Task: estimate the RPBE result for a single Cu atom adsorbed at an A-type, square-microfaceted step of Au(111) (remark: the same calculation in r2SCAN+rVV10 missed its lab check on metal adatoms).
Answer: adatom binding energy at the foot of the step, relative to the free atom (negative if bound) -2.725 eV